Crystal & Space group & observed & Functional & Remark & Bulk-to-shear modulus ratio & Longitudinal sound velocity vL [km/s] & Speed of sound (transverse waves) [km/s] & Debye-averaged speed of sound [km/s] & Debye temperature (ΘD) [K] & Minimum lattice thermal conductivity κ_min [W m-1 K-1] \\
\hline
Pd2CuAu3In3 & P-62m & - & r2SCAN & metallic, and in good metals electrons carry most of the heat & 7.64 & 3.37 & 1.12 & 1.28 & 147 & 0.47 \\
NiVGe & Pnma & - & r2SCAN & metallic, and in good metals electrons carry most of the heat & 1.81 & 5.95 & 3.35 & 3.73 & 470 & 1.3 \\
InGa7N8 & Cm & - & r2SCAN & - & 1.82 & 7.19 & 4.05 & 4.50 & 588 & 1.6 \\
Zn2Ba2B6O13 & P-1 & - & r2SCAN & - & 2.21 & 5.04 & 2.68 & 2.99 & 387 & 1.1 \\
Sc3AsN & Cmcm & - & r2SCAN & metallic, and in good metals electrons carry most of the heat & 1.39 & 7.22 & 4.38 & 4.84 & 566 & 1.4 \\
Ca3ZrZn4 & P4/mmm & - & r2SCAN & metallic, and in good metals electrons carry most of the heat & 1.56 & 4.57 & 2.69 & 2.98 & 314 & 0.70 \\
MgAgAs-type PtErSb & - & - & r2SCAN & - & 2.02 & 4.03 & 2.20 & 2.45 & 256 & 0.58 \\
CaCuMg14O16 & Pmmm & - & r2SCAN & - & 1.36 & 9.21 & 5.62 & 6.20 & 868 & 2.5 \\
K2La2Ti3O10 & I4/mmm & - & r2SCAN & - & 1.93 & 6.34 & 3.51 & 3.91 & 493 & 1.3 \\
Te3Se & Im-3m & - & r2SCAN+rVV10 & metallic, and in good metals electrons carry most of the heat & 7.19 & 3.36 & 1.15 & 1.31 & 126 & 0.33 \\
C21H25NO6 & P1 & - & r2SCAN+rVV10 & - & 2.09 & 3.45 & 1.86 & 2.08 & 298 & 0.93 \\
Al4Ir3 & R-3m & - & r2SCAN & metallic, and in good metals electrons carry most of the heat & 2.28 & 5.38 & 2.83 & 3.17 & 384 & 1.0 \\
Al5Zn3Ca2 & Ibam & - & r2SCAN & metallic, and in good metals electrons carry most of the heat & 1.52 & 5.94 & 3.52 & 3.90 & 431 & 1.0 \\
CeTe2O6 & P21/c & - & r2SCAN & - & 1.71 & 3.75 & 2.15 & 2.39 & 285 & 0.72 \\
RuFeNb2Sb2 & Pm & - & r2SCAN & - & 2.28 & 5.68 & 2.99 & 3.34 & 377 & 0.93 \\
AuPt2Sr2 & Immm & - & r2SCAN & metallic, and in good metals electrons carry most of the heat & 2.78 & 3.39 & 1.67 & 1.88 & 194 & 0.45 \\
NiLa2Ge3 & Fmmm & - & r2SCAN & metallic, and in good metals electrons carry most of the heat & 1.54 & 4.87 & 2.87 & 3.18 & 337 & 0.75 \\
Ti2Mg3O7 & Cmc21 & - & r2SCAN & - & 1.91 & 8.66 & 4.81 & 5.36 & 738 & 2.2 \\
HfRhPdAl & F-43m & - & r2SCAN & metallic, and in good metals electrons carry most of the heat & 4.96 & 4.66 & 1.86 & 2.10 & 249 & 0.74 \\
TmAuIn & P-62m & - & r2SCAN & metallic, and in good metals electrons carry most of the heat & 2.19 & 3.61 & 1.92 & 2.15 & 229 & 0.53 \\
Ga3CuBa2 & Pmm2 & - & r2SCAN & metallic, and in good metals electrons carry most of the heat & 2.05 & 3.53 & 1.92 & 2.14 & 210 & 0.45 \\
MnLa2BaS5 & I4/mcm & - & r2SCAN & - & 1.87 & 4.64 & 2.60 & 2.89 & 295 & 0.65 \\
Ga2ZnLa4 & R-3m & - & r2SCAN & metallic, and in good metals electrons carry most of the heat & 2.66 & 3.26 & 1.63 & 1.83 & 176 & 0.38 \\
CrTiAs & P-62m & - & r2SCAN & metallic, and in good metals electrons carry most of the heat & 1.59 & 5.78 & 3.38 & 3.74 & 453 & 1.1 \\
CuCoF5 & C2/c & - & r2SCAN+U & - & 1.37 & 4.16 & 2.53 & 2.80 & 359 & 0.95 \\
ZrCu2As2 & P-3m1 & - & r2SCAN & metallic, and in good metals electrons carry most of the heat & 2.74 & 4.97 & 2.46 & 2.76 & 319 & 0.83 \\
Cu2Ir2Ca3Si4 & Immm & - & r2SCAN & metallic, and in good metals electrons carry most of the heat & 1.67 & 5.60 & 3.24 & 3.59 & 406 & 0.97 \\
monoclinic indium monoselenide & - & InSe (hexagonal): Debye temperature = 190 K & r2SCAN+rVV10 & - & 1.70 & 3.02 & 1.73 & 1.93 & 192 & 0.40 \\
Y4CoAl & F-43m & - & r2SCAN & metallic, and in good metals electrons carry most of the heat & 2.12 & 4.38 & 2.36 & 2.63 & 269 & 0.59 \\
In4Pt2YCa & Amm2 & - & r2SCAN & metallic, and in good metals electrons carry most of the heat & 2.36 & 3.89 & 2.03 & 2.27 & 240 & 0.56 \\
SnCu2Ca & P63/mmc & - & r2SCAN & metallic, and in good metals electrons carry most of the heat & 1.76 & 4.09 & 2.33 & 2.58 & 281 & 0.65 \\
IrZrCaO6 & P-31c & - & r2SCAN & - & 2.13 & 5.45 & 2.93 & 3.27 & 410 & 1.1 \\